Q: What does vdW-DF3-opt1 give for a Cl atom occupying an I lattice site in LaFBrI in R3m, #160 (1 out of 7)?
A: The energy of substitution is -0.83 eV.

Task: estimate the MS2 result for the SrSnS2 (010) surface in Cm, #8 (8.8 Å thick).
Answer: calculated bandgap energy 0.98 eV

Task: estimate the SG4 result for the Zr2CuGe4 (001) surface in Cmcm, #63 (9.4 Å thick).
Answer: WF 4.18 eV

Q: What does r2SCAN meta-GGA give for the NbPd2 (100) surface in I4/mmm, #139 (6.7 Å thick)?
A: The electronic density of states near the Fermi level (within about 0.2 eV) is 1.159 states/eV per atom.

Task: estimate the r2SCAN meta-GGA result for a film with its surfaces parallel to the (010) planes of Sr5Si4 (≈7 Å thick, Sr → Ca substitution at the outermost Sr sites).
Answer: calculated bandgap energy 0.00 eV

Task: estimate the PET-MAD-S 1.6 (machine-learned potential) result for the (110) surface of WRuGe2 in Fm-3m (8.6 Å film).
Answer: surface formation energy 1.24 J m⁻²

Q: What does HSE06 hybrid DFT give for a Co atom occupying a Pd lattice site in Heusler TiPd2Sn in Fm-3m, #225 (1 out of 16)?
A: The electronic density of states near the Fermi level (within about 0.4 eV) is 0.399 states/eV per atom.

Q: What does GGA-PBEsol give for the (110) surface of NaCdAs in F-43m (13.8 Å film)?
A: The electron affinity χ is 3.48 eV.

Task: estimate the optB88-vdW result for ordered Ga2GeSe0.5S0.5 in I-4, #82.
Answer: heat of formation -0.36 eV per atom

Q: What does HSE06 hybrid DFT give for a neutral Sn antisite on the Ti site in TiV2Sn in P4_2/mmc, #131 (32-atom host supercell, chemical potentials taken from the elemental phases) (remark: doubtful: it includes the strain energy of another functional's geometry)?
A: The defect formation enthalpy ΔH_f is 0.61 eV.

Q: What does PBEsol+SOC give for the U2Ir2Sn (100) surface in P4/mbm, #127 (7.6 Å thick) (remark: doubtful)?
A: The magnetization M is 0.47 μB per atom.

Q: What does HSE06 hybrid DFT give for a S atom occupying a N lattice site (site 3 of 3) in Nb2Mo3N5 in P-6m2, #187 (1 out of 20)?
A: The electronic density of states near the Fermi level (within about 0.4 eV) is 0.318 states/eV per atom.

Q: What does r2SCAN meta-GGA give for Be substituting for Pd in delta-Pd2Al3 in P-3m1 (1 in 18)?
A: The electronic density of states near the Fermi level (within about 0.4 eV) is 0.217 states/eV per atom.

Task: estimate the HSE06 hybrid DFT result for a Ge atom occupying a Ga lattice site (site 2 of 2) in In2GaN3 in R3, #146 (1 out of 8).
Answer: calculated widest gap in the density of states around E_F 1.025 eV and calculated ε(lowest unoccupied) − ε(highest occupied) 0.000 eV

Task: estimate the MACE-MPA-0 (machine-learned potential) result for BaMgBiH in P4/nmm, #129.
Answer: volume per atom 26.7 Å³/atom

Task: estimate the r2SCAN meta-GGA result for the Fe2Co3Ge (10-10) surface in P-3m1, #164 (13.8 Å thick).
Answer: magnetization M 1.80 μB per atom